orthorhombic YNiSi2 (space group Cmcm), wavelength: 633, thickness: 10 | PBEsol, for the best-conducting or the mean polarisation | lowest plasmon energy for the electric field along the most conductive direction or averaged over directions: 16.58 eV
tetragonal ThAu2Si2 (space group I4/mmm) | r2SCAN, for the best-conducting or the mean polarisation (remark: above a zero of ε1 at 1.01 eV that is too damped to count) | lowest plasmon energy for the electric field along the most conductive direction or averaged over directions: 13.91 eV
ScTiN2 (space group P4/nmm) | r2SCAN, for the best-conducting or the mean polarisation | lowest plasmon energy for the electric field along the most conductive direction or averaged over directions: 1.89 eV
rhombohedral Li2PtCd2 (space group R-3m), wavelength: 633, thickness: 10 | r2SCAN, for the best-conducting or the mean polarisation | lowest plasmon energy for the electric field along the most conductive direction or averaged over directions: 6.59 eV
orthorhombic PtSn4 (space group Ccce) | r2SCAN, for the best-conducting or the mean polarisation (remark: above a zero of ε1 at 1.06 eV that is too damped to count) | lowest plasmon energy for the electric field along the most conductive direction or averaged over directions: 14.56 eV
hexagonal Zr3Cu4Si2 (space group P-62m) | r2SCAN, for the best-conducting or the mean polarisation (remark: above a zero of ε1 at 1.18 eV that is too damped to count) | lowest plasmon energy for the electric field along the most conductive direction or averaged over directions: 16.36 eV
rhombohedral Zr2AsTe2 (space group R-3m) | r2SCAN, for the best-conducting or the mean polarisation (remark: above a zero of ε1 at 1.30 eV that is too damped to count) | lowest plasmon energy for the electric field along the most conductive direction or averaged over directions: 17.83 eV
hexagonal KIn2C4 (space group P6/mmm) | r2SCAN+rVV10, for the best-conducting or the mean polarisation (remark: above a zero of ε1 at 0.98 eV that is too damped to count) | lowest plasmon energy for the electric field along the most conductive direction or averaged over directions: 7.80 eV
tetragonal BaPd2P2 (space group I4/mmm), wavelength: 633, thickness: 10 | PBEsol, for the best-conducting or the mean polarisation (remark: above a zero of ε1 at 2.07 eV that is too damped to count) | lowest plasmon energy for the electric field along the most conductive direction or averaged over directions: 12.40 eV
rhombohedral Li2Mg2In (space group R-3m) | r2SCAN, for the best-conducting or the mean polarisation | lowest plasmon energy for the electric field along the most conductive direction or averaged over directions: 11.10 eV
Pt2PbSb (space group P-6m2) | r2SCAN, for the best-conducting or the mean polarisation | lowest plasmon energy for the electric field along the most conductive direction or averaged over directions: 14.19 eV
trigonal Cu3AlO2 (space group P-3m1) | r2SCAN, for the best-conducting or the mean polarisation (remark: above a zero of ε1 at 1.53 eV that is too damped to count) | lowest plasmon energy for the electric field along the most conductive direction or averaged over directions: 20.78 eV
cubic LiAg2Ge (space group Fm-3m) | r2SCAN, for the best-conducting or the mean polarisation | lowest plasmon energy for the electric field along the most conductive direction or averaged over directions: 2.05 eV
HfMo8Ga (space group R-3m), wavelength: 633, thickness: 10 | r2SCAN, for the best-conducting or the mean polarisation | lowest plasmon energy for the electric field along the most conductive direction or averaged over directions: 23.87 eV
1T-NbTe2 (space group P-3m1) | r2SCAN+rVV10, for the best-conducting or the mean polarisation | lowest plasmon energy for the electric field along the most conductive direction or averaged over directions: 18.36 eV
cubic Pd2HgPb (space group Fm-3m) | r2SCAN, for the best-conducting or the mean polarisation | lowest plasmon energy for the electric field along the most conductive direction or averaged over directions: 10.65 eV